Calculated properties

(0001)-oriented β-Si3N4 with surface concentrations of 6.0 × 10¹⁴ NH2/cm² and 6.0 × 10¹⁴ NH/cm², Ga atom (in C2H7GaN; bonded to N and C, and to 2 N of the surface) of the adsorbed product of the step N-GaEt2* + NH3 → N-GaEt(NH2)* + C2H6 (earlier: GaEt3 binds at N-H and loses Et as C2H6), 0.67 nm⁻² coverage | r²SCAN+rVV10 (remark: the product may have lower forms) | gallium–nitrogen bond length 1.88 angstrom | gallium–carbon bond length 2.00 angstrom | shortest Ga–N bond length to the surface 1.94 angstrom | maximum bond length r_max(Ga–N_surf) 2.07 angstrom | vertical distance above the highest heavy atom of the adsorbate-free surface 0.3 angstrom